Formula; Symmetry; Case; Theory; Remark; Result
BrClCuIn; Amm2; -; TPSS; -; calculated smallest direct gap 0.332 eV
Sr2ZrNbO6 (strontium zirconium niobium oxide); P4/mmm; -; vdW-DF; -; density of states within about 0.2 eV of the Fermi level 0.218 states/eV per atom
O6Pb3Te; Cmcm; -; LAK; doubtful; hole mass (harmonic mean over directions) 1.706 m_e
cubic AlSb; -; -; PBE; -; energy relative to the rocksalt structure -215.9 meV/atom
Ba2CaOsO6; Fm-3m; +1% biaxial strain in the (111) plane, other dimensions held; WC; not the ground state; "density of states within about 0.2 eV of the Fermi level 0.536 states/eV per atom; spin polarisation near the Fermi level 59.01 %; largest spin moment on one atom 0.937 μB"
InTe (indium telluride); -; freestanding sheet; HSE06@PBE; -; ionization energy 5.77 eV
Na2LiNi3O6 (sodium lithium nickel oxide); P-1; -3% (010) biaxial strain; PET-OMat-S (machine-learned potential); -; volume 9.4 Å³ per atom
As2PbSi; R3m; -; PBE+D3(BJ); -; "density 5.641 g/cm³; mean distance to the nearest neighbour 2.458 Å; lattice constant a 3.882 Å; lattice constant c 26.05 Å; mean distance from the Si site to its 4 nearest neighbours 2.429 Å"
ordered Cd0.25Zn0.75Se0.25Te0.75; P4/mmm; -; PET-OMat-S (machine-learned potential); -; bulk modulus 53 GPa
LaNbO4 (lanthanum niobium oxide); P-4m2; -; PET-OMAD-S (machine-learned potential); -; lowest optical phonon at the zone centre (negative if imaginary) -178.0 cm⁻¹
CMoNZr; P-3m1; -; PET-MAD-S 1.6 (machine-learned potential); -; lowest optical phonon at the zone centre (negative if imaginary) 100.1 cm⁻¹
W2MoO9; Cmmm; +4.5% biaxial strain in the (001) plane; PBEsol; -; "longest distance from O to its first shell of neighbours 1.976 Å; strain normal to the (001) plane -0.496 %"